Calculated properties

At the r²SCAN level, an O vacancy in amorphous In-Zn oxide (In:Zn = 2:1) (mean over O sites bonded to 4 In) (remark: a learned potential made the glass; not checked against measurements) shows an energy relative to the average O site (charge +2) of 0.07 eV. At the ωB97M-V/SMD//B3LYP-D4 level, the intermediate in the aqueous cleavage of the Si-O bond of Si(CH3)2(OH)-OH (a cluster model of a low-k organosilicate) by HF2⁻ (3 further explicit waters, etchant at 1 mol/L, associative path; at this point: adduct) shows a Si-O Wiberg bond order (bond to the leaving group) of 0.30, an intrinsic atomic orbital charge on the central Si of 1.73 e, an intrinsic atomic orbital charge on the leaving O of -0.75 e and a Si-F Wiberg bond order (new bond) of 0.50. At the r²SCAN + dilute-defect thermodynamics level, a Ni(Al) center in Al3Ni in Pnma, No. 62 (Wyckoff multiplicity 8, site symmetry 1) (remark: not checked against measurements) shows an effective (Arrhenius) formation energy at 300 °C (stoichiometric crystal) of 1.12 eV, an effective (Arrhenius) formation energy at 300 °C (0.2 at.% excess Al) of 2.61 eV and an effective (Arrhenius) formation energy at 300 °C (0.2 at.% excess Ni) of 0.00 eV. At the ωB97M-V//ωB97X-D3(BJ) level, the gas-phase dissociation Sn(nBu)Cl2⁺ → SnCl2 + nBu⁺ (rearranged) (remark: not checked against measurements) shows a dissociation energy at 0 K of 0.59 eV. At the harmonic transition-state theory on optB88-vdW//rev-vdW-DF2 level, the dissociation of adsorbed C2H5 into adsorbed CH3CH and H on the Al/Sc-terminated Al3Sc(111) surface (remark: the same calculation in rev-vdW-DF2 missed its lab check on barriers) shows a log10 of the forward rate constant in s⁻¹ (200 °C) of 4.5, a log10 of the forward rate constant in s⁻¹ (300 °C) of 6.0, a log10 of the forward rate constant in s⁻¹ (400 °C) of 7.0 and a log10 of the backward rate constant in s⁻¹ (300 °C, per site at unit coverages) of 2.0. At the GGA-PBEsol level, a H(i) center in ZB gallium arsenide (ground-state configuration along the migration path) (remark: the same calculation in r2SCAN missed its lab check) shows a lowest principal value of the elastic dipole (positive if it expands the crystal) (charge -1, Fermi level at the valence band top) of -0.3 eV, a middle principal value of the elastic dipole (positive if it expands the crystal) (charge -1, Fermi level at the valence band top) of 1.2 eV and a highest principal value of the elastic dipole (positive if it expands the crystal) (charge -1, Fermi level at the valence band top) of 1.2 eV. At the HSE06 on r²SCAN+rVV10 geometries level, a 5-layer stack of BN in Ab Bc Ca Ac Ca stacking (site letters run upward through the stack, cations lowercase and anions uppercase) (remark: not checked against measurements) shows a conduction band minimum relative to the vacuum above (at M) of -1.044 eV, a share of the conduction band minimum on layer 1 from the bottom of 3 %, a share of the conduction band minimum on layer 2 from the bottom of 15 %, a share of the conduction band minimum on layer 3 from the bottom of 34 %, a share of the conduction band minimum on layer 4 from the bottom of 38 % and a share of the conduction band minimum on layer 5 from the bottom of 11 %. According to HSE, the (O(i) + Al(Ga)) complex in beta-gallium oxide in C2/m, No. 12 (charge +1, spin 1/2, on the Ga site with 6 O at a mean 2.00 Å, about C1 symmetry, nucleus: O with 1 O at 1.31 Å and 2 Ga at 2.06 Å, part of the defect, 1.31 Å from the atom with the most spin) has a principal ¹⁷O hyperfine value (smallest in size) of 30.5 MHz, a principal ¹⁷O hyperfine value (middle in size) of 34.6 MHz, a principal ¹⁷O hyperfine value (largest in size) of -194 MHz and a core-polarization part of the isotropic ¹⁷O hyperfine coupling of 62.0 MHz.